Computed values

compound	space group	case	theory	result
Hf1 S2 Se2 Ta1	C2/m	(100) in-plane biaxial strain of -0.75%	HSE06+D3(BJ)	electronic density of states near the Fermi level (within about 0.2 eV) 0.254 states/eV per atom
Cs2 F6 Li1 Rh1	Fm-3m	-	r²SCANh	lowest photon energy hν with α ≥ 10 μm⁻¹ 6.556 eV; reflectance at 589 nm 5.858 %; n at 589 nm 1.639; extinction coefficient κ (λ = 589 nm) 0.000; n at 193 nm 2.068; extinction coefficient κ (λ = 193 nm) 0.066
TiNb2Si2	P4/mbm	-	TPSS	electronic density of states near the Fermi level (within about 0.2 eV) 0.282 states/eV per atom
Co4 Cu1 Ti3	R-3m	-	AM05	formation energy from the elements -0.35 eV per atom
K2ZnCdAs2	P-4m2	-	r2SCAN	volume per atom 26.0 Å³/atom
Ag1 Cu2 Sn5	Cm	-	r2SCAN	electronic density of states near the Fermi level (within about 0.2 eV) 0.377 states/eV per atom
Al4 Ba1	I4/mmm	ε_biax = +1.5% in the (001) plane, all other strains zero	r2SCAN	average nearest-neighbor distance 2.894 Å; minimum first-shell coordination distance d_min of Ba 3.544 Å; largest Ba–ligand distance in the first coordination shell 3.658 Å
In1 N1 Ti2	R-3m	-	optB88-vdW	electronic density of states near the Fermi level (within about 0.2 eV) 0.693 states/eV per atom; mean Fermi speed 2.484 10⁵ m/s